(1 0 0)-oriented Li₂ZnSnSe₄ surface in Pc
functional: r2SCAN+rVV10
surface energy: 0.52 J/m2

PbTb2Te4 in Pnma, (100) surface
functional: r2SCAN+rVV10
surface energy: 0.46 J/m2